First-principles data

crystal & space group & method & calculated bandgap energy [eV] \\
\hline
PtSrP₂ & P2/m, monoclinic & HSE06 & 0.00 \\